AgNi2F6 in P-1 was studied in r2SCAN+U, where its electron mass (at 5° from b) equals 2.5 m_e, its electron mass (at 10° from the normal to the bc plane) equals 3.5 m_e and its electron mass (at 14° from the normal to the ab plane) equals 13 m_e.
Within r2SCAN+U, Ni2InSbO6 in R3 is found to have a hole mass (in the ab plane) of 7.3 m_e and a hole mass (along c) of 9.3 m_e.
PtK2P2 in No. 63 was studied in HSE06, where its calculated band gap equals 1.2 eV.
Within r2SCAN+rVV10, WNb2Se2S4 in No. 8 is found to have a states at Fermi level with spin-orbit coupling of 0.27 per eV per atom.
Au2SbSe in No. 8 was studied in r2SCAN, where its calculated band gap with spin-orbit coupling equals 0.00 eV.
Within r2SCAN, AuPt6Mo in No. 123 is found to have a formation energy of -0.2 eV per atom.
NaAl(AsO4)F in C2/c was studied in r2SCAN, where its distance to the next valence band equals 0.22 eV.
Within r2SCAN, SmPm2K3O6 in No. 12 is found to have a volume of 17 Å³ per atom.
Within r2SCAN, Zn6CaSr2 in No. 191 is found to have a mean Bader basin volume (Sr) of 20.3 Å³, a mean Bader basin volume (Ca) of 15.7 Å³ and a mean Bader basin volume (Zn) of 26.6 Å³.
Within r2SCAN, ZnV7 in No. 166 is found to have a formation energy of 0.0 eV per atom.
MgCrO4 in Cmcm was studied in r2SCAN, where its electron mass (along c) equals 2.4 m_e, its electron mass (along b) equals 2.6 m_e and its electron mass (along a) equals 6.1 m_e.
C11H10Cl4N2Pd in P-1 was studied in HSE06, where its calculated band gap equals 3.6 eV.
VBe2CsCl8 in No. 148 was studied in r2SCAN+U+rVV10, where its net magnetic moment equals 0.2 μB per atom.
Pt4Mg5Ge in No. 123 was studied in r2SCAN, where its width of hyperbolic range equals 0.00 eV and its mean interband ε2 from 800 to 2500 nm equals 36.
Cd3K2Cs2O5 in No. 2 was studied in r2SCAN shifted to the HSE06 gap, where its refractive index at long wavelengths equals 1.91, its electronic permittivity equals 3.66, its refractive index at 589 nm equals 2.01, its birefringence at long wavelengths equals 0.046, its birefringence at 589 nm equals 0.069 and its onset of direct absorption at 1 per μm equals 2.64 eV.
Sn2Pd8S in No. 71 was studied in r2SCAN, where its field gradient Vzz (Sn) equals -7.59 ×10²¹ V/m², its field gradient's asymmetry (Sn) equals 0.19, its field gradient Vzz (S) equals -1.10 ×10²¹ V/m², its field gradient's asymmetry (S) equals 0.68, its quadrupole coupling size (S) equals 1.85 MHz and its highest NQR line (S) equals 0.992 MHz.